{"compound": "Ca₂MnO₄", "space_group": "No. 142", "method": "r2SCAN", "ρ_calc [g/cm3]": 4.12, "energy of cohesion [eV atom⁻¹]": 5.50, "lab value": "Ca2MnO4 (K2NiF4 type, I4/mmm): density = 4.067 g/cm³ (powder, 298 K, from measured lattice constants, X-ray density)"}
{"compound": "AuO", "space_group": "No. 12", "method": "r2SCAN+rVV10", "ρ_calc [g/cm3]": 11.86, "E_hull (compound itself excluded from the hull) [meV per atom]": 63, "energy of cohesion [eV atom⁻¹]": 3.41}
{"compound": "BaLaMgRuO₆", "space_group": "No. 146", "method": "r2SCAN", "ρ_calc [g/cm3]": 6.52, "E_hull (compound itself excluded from the hull) [meV per atom]": 15, "energy of cohesion [eV atom⁻¹]": 5.75}
{"compound": "HeCo₁₂Al₃₈", "space_group": "No. 8", "system": "spin polarisation off", "method": "r2SCAN", "ρ_calc [g/cm3]": 4.03, "energy of cohesion [eV atom⁻¹]": 4.10, "density of states at the Fermi level [per eV per atom]": 0.29}
{"compound": "chromatite (CaCrO₄)", "method": "r2SCAN+rVV10", "ρ_calc [g/cm3]": 3.22, "E_hull (compound itself excluded from the hull) [meV per atom]": -167, "energy of cohesion [eV atom⁻¹]": 5.44, "lab value": "density = 3.142 g/cm³ (chromatite, X-ray density from cell)"}
{"compound": "Zr₄CN₃", "space_group": "No. 166", "method": "r2SCAN", "ρ_calc [g/cm3]": 7.05, "E_hull (compound itself excluded from the hull) [meV per atom]": 14, "energy of cohesion [eV atom⁻¹]": 7.32, "density of states at the Fermi level [per eV per atom]": 0.29}
{"compound": "Ti₅Ge₄", "space_group": "No. 14", "system": "spin polarisation off", "method": "r2SCAN", "ρ_calc [g/cm3]": 6.11, "energy of cohesion [eV atom⁻¹]": 5.06, "density of states at the Fermi level [per eV per atom]": 0.674}
{"compound": "CeMoO4", "space_group": "C2/c", "method": "r2SCAN", "ρ_calc [g/cm3]": 6.33, "E_hull (compound itself excluded from the hull) [meV per atom]": 51, "energy of cohesion [eV atom⁻¹]": 6.36, "density of states at the Fermi level [per eV per atom]": 0.55}
{"compound": "OsGa₃₁Sb₈As₂₄", "space_group": "No. 8", "method": "r2SCAN+rVV10", "ρ_calc [g/cm3]": 5.56, "E_hull (compound itself excluded from the hull) [meV per atom]": 70, "energy of cohesion [eV atom⁻¹]": 3.41, "density of states at the Fermi level [per eV per atom]": 0.00}
{"compound": "Chevrel-phase TlMo₆Se₈", "method": "r2SCAN", "ρ_calc [g/cm3]": 7.01, "E_hull (compound itself excluded from the hull) [meV per atom]": 44, "energy of cohesion [eV atom⁻¹]": 4.34, "density of states at the Fermi level [per eV per atom]": 0.59}
{"compound": "Bi₇CrSb₂₄S₄₈", "space_group": "No. 1", "method": "r2SCAN+rVV10", "ρ_calc [g/cm3]": 4.98, "E_hull (compound itself excluded from the hull) [meV per atom]": 37, "energy of cohesion [eV atom⁻¹]": 3.29}
{"compound": "Mg₇NiO₈", "space_group": "No. 123", "method": "r2SCAN+U", "ρ_calc [g/cm3]": 3.99, "E_hull (compound itself excluded from the hull) [meV per atom]": 1}
{"compound": "ScOsB₂", "space_group": "No. 62", "method": "r2SCAN+rVV10", "ρ_calc [g/cm3]": 9.52, "E_hull (compound itself excluded from the hull) [meV per atom]": -21, "energy of cohesion [eV atom⁻¹]": 7.09, "density of states at the Fermi level [per eV per atom]": 0.31}
{"compound": "TlAuO₂", "space_group": "No. 166", "method": "r2SCAN", "ρ_calc [g/cm3]": 11.01, "E_hull (compound itself excluded from the hull) [meV per atom]": 43, "energy of cohesion [eV atom⁻¹]": 3.29, "density of states at the Fermi level [per eV per atom]": 0.31}
{"compound": "Fe₃GaAl₂", "space_group": "No. 47", "method": "r2SCAN", "ρ_calc [g/cm3]": 6.38, "E_hull (compound itself excluded from the hull) [meV per atom]": 47, "energy of cohesion [eV atom⁻¹]": 4.17, "density of states at the Fermi level [per eV per atom]": 0.22}
{"compound": "Ca3Ni4Si4N3", "space_group": "I4/mmm", "method": "r2SCAN", "ρ_calc [g/cm3]": 4.38, "E_hull (compound itself excluded from the hull) [meV per atom]": 31, "energy of cohesion [eV atom⁻¹]": 5.07, "density of states at the Fermi level [per eV per atom]": 0.26}
{"compound": "SnVO₄", "space_group": "No. 65", "method": "r2SCAN+U", "ρ_calc [g/cm3]": 5.91, "E_hull (compound itself excluded from the hull) [meV per atom]": 27}
{"compound": "CsHf₄S₈", "space_group": "No. 166", "method": "r2SCAN+rVV10", "ρ_calc [g/cm3]": 4.76, "E_hull (compound itself excluded from the hull) [meV per atom]": -5, "energy of cohesion [eV atom⁻¹]": 5.85, "density of states at the Fermi level [per eV per atom]": 0.32}
{"compound": "Dy₃Sb₅O₁₂", "space_group": "No. 217", "method": "r2SCAN", "ρ_calc [g/cm3]": 6.84, "E_hull (compound itself excluded from the hull) [meV per atom]": -45}
{"compound": "Ho₂IrGe", "space_group": "No. 38", "method": "r2SCAN", "ρ_calc [g/cm3]": 11.39, "E_hull (compound itself excluded from the hull) [meV per atom]": 22, "density of states at the Fermi level [per eV per atom]": 0.51}
{"compound": "Mg₅Au₃", "space_group": "No. 140", "method": "r2SCAN", "ρ_calc [g/cm3]": 7.90, "E_hull (compound itself excluded from the hull) [meV per atom]": -6, "energy of cohesion [eV atom⁻¹]": 2.90, "density of states at the Fermi level [per eV per atom]": 0.18}
{"compound": "Cu2CdGeTe4", "space_group": "I-42m", "method": "r2SCAN+rVV10", "ρ_calc [g/cm3]": 6.05, "E_hull (compound itself excluded from the hull) [meV per atom]": 13, "energy of cohesion [eV atom⁻¹]": 3.14, "lab value": "density = 6.12 g/cm³ (stannite, 300 K, X-ray)"}
{"compound": "UTcIr₂", "space_group": "No. 123", "method": "r2SCAN", "ρ_calc [g/cm3]": 18.51, "E_hull (compound itself excluded from the hull) [meV per atom]": -51, "energy of cohesion [eV atom⁻¹]": 7.08, "density of states at the Fermi level [per eV per atom]": 0.64}
{"compound": "double perovskite Sr₂DyTaO₆", "method": "HSE06", "ρ_calc [g/cm3]": 7.26, "E_hull (compound itself excluded from the hull) [meV per atom]": -33}
{"compound": "La2NiS", "space_group": "R-3m", "method": "r2SCAN+rVV10", "ρ_calc [g/cm3]": 6.01, "E_hull (compound itself excluded from the hull) [meV per atom]": 142, "energy of cohesion [eV atom⁻¹]": 5.33, "density of states at the Fermi level [per eV per atom]": 0.41}
{"compound": "LaZr₅N₄", "space_group": "No. 12", "method": "r2SCAN", "ρ_calc [g/cm3]": 6.78, "E_hull (compound itself excluded from the hull) [meV per atom]": 186, "energy of cohesion [eV atom⁻¹]": 6.55, "density of states at the Fermi level [per eV per atom]": 0.36}
{"compound": "Li₁₂Cd₆In", "space_group": "No. 148", "method": "r2SCAN", "ρ_calc [g/cm3]": 4.13, "E_hull (compound itself excluded from the hull) [meV per atom]": 17, "energy of cohesion [eV atom⁻¹]": 1.69, "density of states at the Fermi level [per eV per atom]": 0.29}
{"compound": "Cr₃MnAl₂", "space_group": "No. 99", "method": "r2SCAN", "ρ_calc [g/cm3]": 5.37, "E_hull (compound itself excluded from the hull) [meV per atom]": 50, "energy of cohesion [eV atom⁻¹]": 3.62, "density of states at the Fermi level [per eV per atom]": 0.44}
{"compound": "YCoSi", "space_group": "P4/nmm", "method": "r2SCAN", "ρ_calc [g/cm3]": 5.55, "E_hull (compound itself excluded from the hull) [meV per atom]": -37, "energy of cohesion [eV atom⁻¹]": 5.22, "density of states at the Fermi level [per eV per atom]": 0.45}
{"compound": "U2Ir3Al", "space_group": "R-3m", "method": "r2SCAN", "ρ_calc [g/cm3]": 17.11, "E_hull (compound itself excluded from the hull) [meV per atom]": 21, "energy of cohesion [eV atom⁻¹]": 6.81, "density of states at the Fermi level [per eV per atom]": 0.94}
{"compound": "Zr15WO32", "space_group": "I-42m", "method": "PBE0", "ρ_calc [g/cm3]": 6.45, "E_hull (compound itself excluded from the hull) [meV per atom]": 53}
{"compound": "Ti₂₄Al₆BC₁₈", "space_group": "No. 189", "system": "spin polarisation off", "method": "r2SCAN", "ρ_calc [g/cm3]": 4.38, "energy of cohesion [eV atom⁻¹]": 6.52, "density of states at the Fermi level [per eV per atom]": 0.267}